{"compound": "tetragonal Y2Sc2Cu4O4TeSe3", "space_group": "I4mm, No. 107", "method": "hybrid DFT (HSE06)", "remark": "doubtful: it includes the strain energy of another functional's geometry", "formation energy referenced to the P4mm phases of YScCu2O2Se2 and YScCu2O2Te2 [meV/atom]": 0.523}
{"compound": "orthorhombic YScCu2O2TeSe", "space_group": "Imm2, No. 44", "method": "DFT (r2SCAN)", "formation energy referenced to the P4mm phases of YScCu2O2Se2 and YScCu2O2Te2 [meV/atom]": 9.315}